{"formula": "InHf4SiC2", "sg": "P-6m2", "xc": "DFT (r2SCAN)", "total DOS at the Fermi energy calculated with SOC [per eV per atom]": 0.34}
{"formula": "KZnNpO5 (potassium zinc neptunium oxide)", "sg": "C2/c", "xc": "DFT (r2SCAN)", "number of 5f electrons per neptunium atom in filled states": 3.5, "barycentre of the filled part of the Np 5f band referenced to the valence band edge Ev [eV]": -2.14, "number of 2p electrons per oxygen atom in filled states": 4.7, "barycentre of the filled part of the O 2p band referenced to the valence band edge Ev [eV]": -2.21}
{"formula": "Ti-V-Ni compound TiVNi", "sg": "P4/nmm", "xc": "DFT (r2SCAN)", "Vzz at the Ti nucleus [×10²¹ V/m²]": -0.99, "asymmetry parameter η of the Ti EFG tensor": 0.22, "magnitude of e²qQ/h at the Ti site [MHz]": 5.94, "highest ν_NQR(Ti) [MHz]": 1.27, "Vzz at the V nucleus [×10²¹ V/m²]": 2.68, "asymmetry parameter η of the V EFG tensor": 0.08}
{"formula": "half-Heusler BiCuMg", "sg": "F-43m", "xc": "DFT (r2SCAN)", "density of electronic states at εF [per eV per atom]": 0.15}
{"formula": "Pd3V2S8", "sg": "Pbam", "xc": "r2SCAN + spin-orbit coupling", "SOC-corrected r2SCAN band gap [eV]": 0.48}
{"formula": "Sr2ZrPt4Sn3", "sg": "P-4m2", "xc": "DFT (r2SCAN)", "average net Bader charge per Sr atom [e]": 1.42, "average net Bader charge per Zr atom [e]": 1.56, "average net Bader charge per Pt atom [e]": -1.41, "average net Bader charge per Sn atom [e]": 0.41}
{"formula": "NaLaCdBr6 (sodium lanthanum cadmium bromide)", "sg": "P-31c", "xc": "r2SCAN+rVV10 shifted to the HSE06 gap", "static refractive index n(0)": 1.87, "high-frequency relative permittivity": 3.50, "index of refraction at 589 nm": 1.92, "birefringence in the long-wavelength limit": 0.025, "refractive-index anisotropy at 589 nm": 0.029, "Abbe value": 26}
{"formula": "Sr-Ag-In compound SrAg10In2", "sg": "Fmmm", "xc": "DFT (r2SCAN)", "volume-normalized absorption cross section of a small nanosphere in water (400–700 nm) [μm²/μm³]": 22, "volume-normalized absorption cross section of a small nanosphere in water (700–1350 nm) [μm²/μm³]": 2.3}